Simulation summary

Si2CGe (P3m1), (11-20) surface, 3.5 Å film by PBE+D3(BJ) -> VBM depth below vacuum 4.57 eV
tetragonal Pb3Sn2SeTe4 (I4mm, No. 107), (100) surface plane, 4.5 Å film by r2SCAN meta-GGA -> VBM depth below vacuum 4.72 eV
HfSiO4 (Cmmm), (010) surface, 13.1 Å film by DFT (PBE) -> VBM depth below vacuum 7.17 eV
orthorhombic ordered Sn0.5Ge0.5Se (Pmc21, No. 26), two-dimensional crystal, 3 layers by HSE06@PBE (remark: doubtful) -> VBM depth below vacuum 5.03 eV
MoS2, sheet by HSE06@PBE -> VBM depth below vacuum 6.07 eV
orthorhombic SnGeSeTe (Pmc21, No. 26), two-dimensional crystal, 3 layers by rVV10 (remark: doubtful) -> VBM depth below vacuum 4.34 eV
TlAs (F-43m), (110) surface, 6.7 Å film by DFT (PBE) -> VBM depth below vacuum 4.68 eV
orthorhombic LiBiCl2Br2 (Cmmm, No. 65), two-dimensional crystal, 1 layer by PBE+D3(BJ) -> VBM depth below vacuum 6.71 eV